| crystal | system | method | remark | mean formation energy per adsorbate (3.5 per nm², against HF(g), SiH4(g) and H2(g)) [eV] |
|---|---|---|---|---|
| an adlayer of SiF on Ni/Si-terminated NiSi(010) (axes b < a < c) | 1.16 nm² cell | optB88-vdW//rev-vdW-DF2 | not checked against measurements; lies above a mixture of thinner and denser layers in rev-vdW-DF2 | -2.06 |